First-principles data

* CdHgSe2 (P-4m2, No. 115): revPBE computed E_g 0.00 eV
* CuGaW2O8 (P2, No. 3), shear strain of +2.25% between the [001] and [010] directions: GW (G₀W₀@PBE) computed E_g 0.90 eV
* Ca3CdO4 (Cmmm, No. 65), -1% uniaxial strain parallel to [100]: GGA-PBEsol static dielectric constant ε_0 15.6
* MgPbZr2S6 (Pmm2, No. 25): GGA-PBEsol ΔE_f -1.14 eV/atom
* GaIn2As3 (Cmcm, No. 63), external pressure of 6 GPa: MACE-MPA-0 (machine-learned potential) cell volume per atom 20.5 Å3/atom
* TaWMo2 (Cmm2): GGA-PBEsol computed E_g 0.00 eV
* Si5Ge7 (Cm, No. 8), external pressure of 1 GPa: GFN1-xTB (tight binding) cell volume per atom 23.0 Å3/atom
* Ni4GeSi3 (Pm, No. 6), shear strain of +3.38% between the [001] and [100] directions: PET-OMat-S (machine-learned potential) strain-induced change in total energy 5.164 meV atom⁻¹, shear stress σ_s 3.913 GPa
* Rb2KNi2O4 (Cmcm, No. 63): PBE+U ΔE_f -1.28 eV/atom
* CdHg2Zn3Te6 (Cm): SevenNet-l3i5+D3(BJ) (machine-learned potential) cell volume per atom 31.6 Å3/atom
* LaRhIn (P-62m, No. 189): PET-MAD-S 1.6 (machine-learned potential) cell volume per atom 23.1 Å3/atom
* CoCuTe3 (C2/m, No. 12), -1% (001) biaxial strain: rev-vdW-DF2 longest Co–neighbour distance in the first coordination sphere 2.563 angstrom, ε_⊥ (normal to the (001) plane) 1.221 %